Calculated properties

- trigonal ordered MgS0.5Se0.25Te0.25 [P3m1]: DFT (PBEsol) calculated minimum direct energy gap 1.341 eV
- orthorhombic B3P2As [Pmm2], at 4 GPa: GW (G0W0 from PBE) calculated minimum direct energy gap 1.798 eV